| compound | space group | case | functional | distance between the Co-Co neighbours that the load stretches most (at 14% shear strain) [Å] | distance between the Co-Co neighbours that the load stretches most (at 17.5% shear strain) [Å] |
|---|---|---|---|---|---|
| Co | Fm-3m | in shear on (111) along [1-10], other stresses relaxed | PBEsol | 2.614 | 2.663 |